Computed values

Within DFT (PBEsol), K2Rb2CdP2 (R3m) (remark: doubtful) is found to have an average ε∞ of 5.019 and a n∞ (orientational average) of 2.240.